Simulation summary

triclinic LiPu4O12 (P-1) was studied in r²SCAN+U, where its Pu 6d electron count per atom (filled states) equals 1.4, its VBM-referenced center of mass of the occupied Pu 6d partial DOS equals -4.00 eV, its Pu 5f electron count per atom (filled states) equals 4.8, its VBM-referenced center of mass of the occupied Pu 5f partial DOS equals -1.98 eV, its O 2p electron count per atom (filled states) equals 4.4 and its VBM-referenced center of mass of the occupied O 2p partial DOS equals -3.16 eV.
orthorhombic K2PuF6 (Immm) was studied in r²SCAN+U, where its F 2p electron count per atom (filled states) equals 5.6 and its VBM-referenced center of mass of the occupied F 2p partial DOS equals -2.49 eV.